[r2SCAN meta-GGA] orthorhombic Pr3Mg4Tl4 in Immm, no. 71: plasma energy in r2SCAN = 2.61 eV, resistivity at 300 K of a square wire 8 nm wide in r2SCAN = 47.8 μΩ cm, phonon-limited resistivity at 77 K by Ziman's formula in r2SCAN = 8.75 μΩ cm, Drude lifetime of the electrons at 300 K in r2SCAN = 16.7 fs, rise of the phonon-limited resistivity with temperature at 300 K in r2SCAN = 0.347 % per K, ratio of the highest to the lowest resistivity by direction = 2.56
[r2SCAN meta-GGA] orthorhombic TiIrSi in Pnma, no. 62: plasma energy in r2SCAN = 2.52 eV, resistivity at 300 K of a square wire 8 nm wide in r2SCAN = 140.9 μΩ cm, phonon-limited resistivity at 77 K by Ziman's formula in r2SCAN = 23.60 μΩ cm, Drude lifetime of the electrons at 300 K in r2SCAN = 4.9 fs, rise of the phonon-limited resistivity with temperature at 300 K = 0.370 % per K, ratio of the highest to the lowest resistivity by direction in r2SCAN = 1.56
[r2SCAN meta-GGA] monoclinic Nd5Mg2 in C2/c, no. 15: plasma energy in r2SCAN = 1.80 eV, resistivity at 300 K of a square wire 8 nm wide in r2SCAN = 431.0 μΩ cm, phonon-limited resistivity at 77 K by Ziman's formula in r2SCAN = 94.64 μΩ cm, Drude lifetime of the electrons at 300 K in r2SCAN = 3.7 fs, rise of the phonon-limited resistivity with temperature at 300 K in r2SCAN = 0.339 % per K, ratio of the highest to the lowest resistivity by direction in r2SCAN = 1.40
[r2SCAN meta-GGA] Zr5TaN6 in C2/m: plasma energy in r2SCAN = 8.09 eV, resistivity at 300 K of a square wire 8 nm wide in r2SCAN = 35.6 μΩ cm, phonon-limited resistivity at 77 K by Ziman's formula in r2SCAN = 4.21 μΩ cm, Drude lifetime of the electrons at 300 K in r2SCAN = 2.7 fs, rise of the phonon-limited resistivity with temperature at 300 K in r2SCAN = 0.386 % per K, ratio of the highest to the lowest resistivity by direction in r2SCAN = 1.03
[r2SCAN meta-GGA] rhombohedral Pt3ZnB in R-3m, no. 166: plasma energy in r2SCAN = 3.59 eV, resistivity at 300 K of a square wire 8 nm wide in r2SCAN = 38.6 μΩ cm, phonon-limited resistivity at 77 K by Ziman's formula in r2SCAN = 7.70 μΩ cm, Drude lifetime of the electrons at 300 K = 10.8 fs, rise of the phonon-limited resistivity with temperature at 300 K in r2SCAN = 0.352 % per K, ratio of the highest to the lowest resistivity by direction in r2SCAN = 2.65
[the bands' velocities (r2SCAN, with PBEsol's spin-orbit correction)] trigonal RhAuBi2 in P-3m1, no. 164: plasma energy in r2SCAN = 5.25 eV
[r2SCAN meta-GGA] rhombohedral Ta4C3 in R3m, no. 160: plasma energy in r2SCAN = 2.00 eV, resistivity at 300 K of a square wire 8 nm wide in r2SCAN = 100.3 μΩ cm, phonon-limited resistivity at 77 K by Ziman's formula in r2SCAN = 8.36 μΩ cm, Drude lifetime of the electrons at 300 K in r2SCAN = 18.9 fs, rise of the phonon-limited resistivity with temperature at 300 K in r2SCAN = 0.426 % per K, ratio of the highest to the lowest resistivity by direction in r2SCAN = 1.45
[r2SCAN meta-GGA] tetragonal TmIr2P2 in P4/nmm, no. 129: plasma energy in r2SCAN = 3.84 eV, resistivity at 300 K of a square wire 8 nm wide in r2SCAN = 55.3 μΩ cm, phonon-limited resistivity at 77 K by Ziman's formula in r2SCAN = 6.64 μΩ cm, Drude lifetime of the electrons at 300 K in r2SCAN = 7.9 fs, rise of the phonon-limited resistivity with temperature at 300 K in r2SCAN = 0.374 % per K, ratio of the highest to the lowest resistivity by direction in r2SCAN = 1.76
[r2SCAN meta-GGA] orthorhombic HoNi5B2 in Immm, no. 71: plasma energy in r2SCAN = 4.39 eV, resistivity at 300 K of a square wire 8 nm wide in r2SCAN = 18.6 μΩ cm, phonon-limited resistivity at 77 K by Ziman's formula = 1.89 μΩ cm, Drude lifetime of the electrons at 300 K in r2SCAN = 15.6 fs, rise of the phonon-limited resistivity with temperature at 300 K in r2SCAN = 0.408 % per K, ratio of the highest to the lowest resistivity by direction in r2SCAN = 2.57
[r2SCAN meta-GGA] monoclinic Nb5Se2S2 in C2/m, no. 12: plasma energy in r2SCAN = 3.21 eV, resistivity at 300 K of a square wire 8 nm wide in r2SCAN = 106.8 μΩ cm, phonon-limited resistivity at 77 K by Ziman's formula in r2SCAN = 18.14 μΩ cm, Drude lifetime of the electrons at 300 K = 4.68 fs, rise of the phonon-limited resistivity with temperature at 300 K in r2SCAN = 0.358 % per K, ratio of the highest to the lowest resistivity by direction in r2SCAN = 1.24
[r2SCAN meta-GGA] HgIn4Te3 in P2/c: plasma energy in r2SCAN = 2.67 eV, resistivity at 300 K of a square wire 8 nm wide in r2SCAN = 157.4 μΩ cm, phonon-limited resistivity at 77 K by Ziman's formula in r2SCAN = 28.72 μΩ cm, Drude lifetime of the electrons at 300 K = 5.51 fs, rise of the phonon-limited resistivity with temperature at 300 K in r2SCAN = 0.339 % per K, ratio of the highest to the lowest resistivity by direction in r2SCAN = 1.18
[r2SCAN meta-GGA] hexagonal AlTi3N2 in P63/mmc, no. 194: plasma energy in r2SCAN = 2.72 eV, resistivity at 300 K of a square wire 8 nm wide in r2SCAN = 78.8 μΩ cm, phonon-limited resistivity at 77 K by Ziman's formula in r2SCAN = 3.69 μΩ cm, Drude lifetime of the electrons at 300 K in r2SCAN = 10.2 fs, rise of the phonon-limited resistivity with temperature at 300 K = 0.474 % per K, ratio of the highest to the lowest resistivity by direction in r2SCAN = 1.19
[r2SCAN meta-GGA] La5Hg2 in C2/c: plasma energy in r2SCAN = 1.94 eV, resistivity at 300 K of a square wire 8 nm wide in r2SCAN = 346.4 μΩ cm, phonon-limited resistivity at 77 K by Ziman's formula in r2SCAN = 73.87 μΩ cm, Drude lifetime of the electrons at 300 K in r2SCAN = 4.1 fs, rise of the phonon-limited resistivity with temperature at 300 K in r2SCAN = 0.338 % per K, ratio of the highest to the lowest resistivity by direction = 1.08
[r2SCAN meta-GGA] monoclinic Sc4SiTe3 in P2/c, no. 13: plasma energy in r2SCAN = 2.79 eV, resistivity at 300 K of a square wire 8 nm wide in r2SCAN = 49.1 μΩ cm, phonon-limited resistivity at 77 K by Ziman's formula in r2SCAN = 5.28 μΩ cm, Drude lifetime of the electrons at 300 K in r2SCAN = 17.7 fs, rise of the phonon-limited resistivity with temperature at 300 K in r2SCAN = 0.369 % per K, ratio of the highest to the lowest resistivity by direction in r2SCAN = 2.33
[r2SCAN meta-GGA] tetragonal La3Ta2N6 in I4/mmm, no. 139: plasma energy in r2SCAN = 2.83 eV, resistivity at 300 K of a square wire 8 nm wide in r2SCAN = 49.6 μΩ cm, phonon-limited resistivity at 77 K by Ziman's formula in r2SCAN = 5.67 μΩ cm, Drude lifetime of the electrons at 300 K in r2SCAN = 11.9 fs, rise of the phonon-limited resistivity with temperature at 300 K in r2SCAN = 0.423 % per K, ratio of the highest to the lowest resistivity by direction in r2SCAN = 111.27
[r2SCAN meta-GGA] Zr2CuGe2 in C2/m: plasma energy in r2SCAN = 3.23 eV, resistivity at 300 K of a square wire 8 nm wide in r2SCAN = 55.1 μΩ cm, phonon-limited resistivity at 77 K by Ziman's formula in r2SCAN = 6.04 μΩ cm, Drude lifetime of the electrons at 300 K in r2SCAN = 11.5 fs, rise of the phonon-limited resistivity with temperature at 300 K in r2SCAN = 0.365 % per K, ratio of the highest to the lowest resistivity by direction = 1.91
[r2SCAN meta-GGA] orthorhombic HoPtAl in Pnma, no. 62: plasma energy in r2SCAN = 3.66 eV, resistivity at 300 K of a square wire 8 nm wide in r2SCAN = 41.0 μΩ cm, phonon-limited resistivity at 77 K by Ziman's formula in r2SCAN = 5.82 μΩ cm, Drude lifetime of the electrons at 300 K in r2SCAN = 11.7 fs, rise of the phonon-limited resistivity with temperature at 300 K = 0.356 % per K, ratio of the highest to the lowest resistivity by direction in r2SCAN = 2.01
[r2SCAN meta-GGA] monoclinic Y2Pd5Au5 in C2/m, no. 12: plasma energy in r2SCAN = 4.06 eV, resistivity at 300 K of a square wire 8 nm wide in r2SCAN = 30.4 μΩ cm, phonon-limited resistivity at 77 K by Ziman's formula in r2SCAN = 2.48 μΩ cm, Drude lifetime of the electrons at 300 K in r2SCAN = 24.3 fs, rise of the phonon-limited resistivity with temperature at 300 K in r2SCAN = 0.346 % per K, ratio of the highest to the lowest resistivity by direction = 2.68
[r2SCAN meta-GGA] monoclinic Ti6C5 in C2/m, no. 12: plasma energy in r2SCAN = 3.46 eV, resistivity at 300 K of a square wire 8 nm wide in r2SCAN = 28.6 μΩ cm, phonon-limited resistivity at 77 K by Ziman's formula in r2SCAN = 0.55 μΩ cm, Drude lifetime of the electrons at 300 K in r2SCAN = 25.2 fs, rise of the phonon-limited resistivity with temperature at 300 K in r2SCAN = 0.543 % per K, ratio of the highest to the lowest resistivity by direction = 1.35
[the bands' velocities (r2SCAN, with PBEsol's spin-orbit correction)] orthorhombic Y2AuTe in Cmcm, no. 63: plasma energy in r2SCAN = 2.46 eV
[r2SCAN meta-GGA] KSn2 in P63/mmc: plasma energy in r2SCAN = 5.11 eV, resistivity at 300 K of a square wire 8 nm wide in r2SCAN = 54.1 μΩ cm, phonon-limited resistivity at 77 K by Ziman's formula = 9.47 μΩ cm, Drude lifetime of the electrons at 300 K in r2SCAN = 4.5 fs, rise of the phonon-limited resistivity with temperature at 300 K in r2SCAN = 0.340 % per K, ratio of the highest to the lowest resistivity by direction in r2SCAN = 1.17
[the bands' velocities (r2SCAN, with PBEsol's spin-orbit correction)] Sc5SbSe5 in C2/m: plasma energy in r2SCAN = 3.30 eV
[r2SCAN meta-GGA] monoclinic La3Cu2Ge4 in C2/m, no. 12: plasma energy in r2SCAN = 2.69 eV, resistivity at 300 K of a square wire 8 nm wide in r2SCAN = 67.0 μΩ cm, phonon-limited resistivity at 77 K by Ziman's formula in r2SCAN = 12.45 μΩ cm, Drude lifetime of the electrons at 300 K in r2SCAN = 9.8 fs, rise of the phonon-limited resistivity with temperature at 300 K in r2SCAN = 0.353 % per K, ratio of the highest to the lowest resistivity by direction in r2SCAN = 4.25
[r2SCAN meta-GGA] Zr2CS MAX phase in P63/mmc: plasma energy in r2SCAN = 3.27 eV, resistivity at 300 K of a square wire 8 nm wide in r2SCAN = 37.1 μΩ cm, phonon-limited resistivity at 77 K by Ziman's formula in r2SCAN = 1.31 μΩ cm, Drude lifetime of the electrons at 300 K in r2SCAN = 28.6 fs, rise of the phonon-limited resistivity with temperature at 300 K in r2SCAN = 0.435 % per K, ratio of the highest to the lowest resistivity by direction = 2.08
[the bands' velocities (r2SCAN, with PBEsol's spin-orbit correction)] orthorhombic BaPtZn2 in Cmcm, no. 63: plasma energy in r2SCAN = 3.83 eV
[r2SCAN meta-GGA] η-Hf3N2 in R-3m, no. 166: plasma energy in r2SCAN = 3.61 eV, resistivity at 300 K of a square wire 8 nm wide in r2SCAN = 37.6 μΩ cm, phonon-limited resistivity at 77 K by Ziman's formula in r2SCAN = 3.71 μΩ cm, Drude lifetime of the electrons at 300 K in r2SCAN = 12.8 fs, rise of the phonon-limited resistivity with temperature at 300 K in r2SCAN = 0.410 % per K, ratio of the highest to the lowest resistivity by direction in r2SCAN = 1.82
[r2SCAN meta-GGA] orthorhombic Zr2AlSi in Amm2, no. 38: plasma energy in r2SCAN = 3.79 eV, resistivity at 300 K of a square wire 8 nm wide in r2SCAN = 25.2 μΩ cm, phonon-limited resistivity at 77 K by Ziman's formula in r2SCAN = 2.64 μΩ cm, Drude lifetime of the electrons at 300 K in r2SCAN = 16.0 fs, rise of the phonon-limited resistivity with temperature at 300 K = 0.384 % per K, ratio of the highest to the lowest resistivity by direction in r2SCAN = 2.25
[the bands' velocities (r2SCAN, with PBEsol's spin-orbit correction)] V6Mo5Ir in Immm: plasma energy in r2SCAN = 5.59 eV
[the bands' velocities (r2SCAN, with PBEsol's spin-orbit correction)] BaTa7O9 in P4/mmm: plasma energy in r2SCAN = 2.79 eV
[r2SCAN meta-GGA] tetragonal NdIr2P2 in P4/nmm, no. 129: plasma energy in r2SCAN = 3.71 eV, resistivity at 300 K of a square wire 8 nm wide in r2SCAN = 47.6 μΩ cm, phonon-limited resistivity at 77 K by Ziman's formula in r2SCAN = 4.47 μΩ cm, Drude lifetime of the electrons at 300 K in r2SCAN = 10.6 fs, rise of the phonon-limited resistivity with temperature at 300 K in r2SCAN = 0.384 % per K, ratio of the highest to the lowest resistivity by direction in r2SCAN = 2.08
[r2SCAN meta-GGA] Pd2AgAl in P4/mmm: plasma energy in r2SCAN = 6.93 eV, resistivity at 300 K of a square wire 8 nm wide in r2SCAN = 15.1 μΩ cm, phonon-limited resistivity at 77 K by Ziman's formula in r2SCAN = 0.77 μΩ cm, Drude lifetime of the electrons at 300 K in r2SCAN = 21.9 fs, rise of the phonon-limited resistivity with temperature at 300 K = 0.364 % per K, ratio of the highest to the lowest resistivity by direction in r2SCAN = 1.43
[the bands' velocities (r2SCAN, with PBEsol's spin-orbit correction)] hexagonal Y3Pd2Au3 in P-62m, no. 189: plasma energy in r2SCAN = 3.73 eV